DFT results

Compound  Space group  Theory  Result
Ti4AuSi4  C2/m, no. 12  DFT-r2SCAN  Im ε_inter at ħω = 0.5 eV 48; Im ε_inter at ħω = 0.75 eV 47; Im ε_inter at ħω = 1 eV 39; Im ε_inter at ħω = 1.25 eV 30; Im ε_inter at ħω = 1.5 eV 24; Im ε_inter at ħω = 2 eV 20
La4MgAg  P4/mmm  DFT-r2SCAN  ε_1 at 633 nm -9.4; imaginary permittivity ε″ at 633 nm 21
NiZn15  P-6m2, no. 187  DFT-r2SCAN  Im ε_inter at ħω = 0.5 eV 94; Im ε_inter at ħω = 0.75 eV 27; Im ε_inter at ħω = 1 eV 14; Im ε_inter at ħω = 1.25 eV 20; Im ε_inter at ħω = 1.5 eV 48; Im ε_inter at ħω = 2 eV 43
CsNiTiOF5  Imma  r²SCAN+U shifted to the HSE06 gap  index of refraction along a at a wavelength of 589 nm 1.90; b-axis refractive index at 589 nm 1.61; refractive index along the c axis at 589 nm 1.62
NbVCSe2  P3m1, no. 156  r²SCAN+rVV10  shear elastic modulus 47.6 GPa; Young's modulus 117 GPa; Poisson's ratio σ 0.22; mass per unit volume 6.46 g/cm³; bulk modulus B 55.6 GPa; universal anisotropy index A^U 4.4
KLiPu2S4  Cmcm, no. 63  DFT-r2SCAN  size of the spin moment per plutonium atom with spin-orbit interaction included 4.54 μB; net spin moment μ_S from a spin-orbit calculation 9.68 μB per formula unit
Ba2NiBi5  I4mm, no. 107  r²SCAN+rVV10  hyperbolic bandwidth 0.00 eV; absorptive part ε_2 of the interband dielectric function averaged from 800 to 2500 nm 40
Y8PtSe4S3  R-3m  DFT-r2SCAN  bulk resistivity times mean free path along the axis where the product is largest 36.2 ×10⁻¹⁶ Ω m²